At the r²SCAN+rVV10 level, amorphous Si47Te27Se26 (remark: a learned potential made the glass; this method failed its lab check; its conductivities tend to be low) shows an Allen-Feldman thermal conductivity at 600 K of 0.160 W/(m·K).